- LaSnSbO6 (P-31m): LAK (remark: doubtful: it includes the strain energy of another functional's geometry) energy per atom referenced to the P312 atomic arrangement 43.09 meV/atom
- MnYCsCl6 (#162): BEEF-vdW (remark: doubtful: it includes the strain energy of another functional's geometry) energy per atom referenced to the P312 atomic arrangement 75.89 meV/atom
- RuSrTeO6 (#162): r2SCAN meta-GGA (remark: doubtful: the cells may be in different spin or electronic states, so their differences needn't come from the stated change) energy per atom referenced to the P312 atomic arrangement 193.0 meV/atom
- CuSrO6I (#163): DFT-LDA (remark: doubtful: it includes the strain energy of another functional's geometry) energy per atom referenced to the P312 atomic arrangement -0.101 meV/atom
- PtBaTeS6 (#162): WC (remark: doubtful: it includes the strain energy of another functional's geometry) energy per atom referenced to the P312 atomic arrangement 53.99 meV/atom
- FeRuSrO6 (#162): rev-vdW-DF2 (remark: not the ground state; doubtful: it includes the strain energy of another functional's geometry) energy per atom referenced to the P312 atomic arrangement -14.57 meV/atom
- CuLiNaF6 (#162): r2SCAN meta-GGA (remark: doubtful: it includes the strain energy of another functional's geometry) energy per atom referenced to the P312 atomic arrangement 151.8 meV/atom
- TiCaSeO6 (#162): LAK (remark: doubtful: it includes the strain energy of another functional's geometry) energy per atom referenced to the P312 atomic arrangement 269.4 meV/atom
- CsMnFeCl6 (P-31m): SOGGA (remark: doubtful: it includes the strain energy of another functional's geometry) energy per atom referenced to the P312 atomic arrangement -13.67 meV/atom
- BaVAsO6 (P-31m): LDA+U (remark: doubtful: it includes the strain energy of another functional's geometry) energy per atom referenced to the P312 atomic arrangement -16.36 meV/atom
- BiCaCsBr6 (#163): r2SCAN meta-GGA energy per atom referenced to the P312 atomic arrangement -0.055 meV/atom
- ZrYSbO6 (#162): r2SCAN meta-GGA energy per atom referenced to the P312 atomic arrangement 17.83 meV/atom
- CaRbSbBr6 (#163): HSE06 hybrid DFT energy per atom referenced to the P312 atomic arrangement -0.232 meV/atom
- Na2TeF6 (#163): DFT-LDA energy per atom referenced to the P312 atomic arrangement -1.972 meV/atom
- CuBaO6I (#162): r2SCAN meta-GGA (remark: doubtful) energy per atom referenced to the P312 atomic arrangement 409.0 meV/atom
- PtLiRbF6 (#163): SCAN+rVV10 (remark: doubtful: it includes the strain energy of another functional's geometry) energy per atom referenced to the P312 atomic arrangement 0.051 meV/atom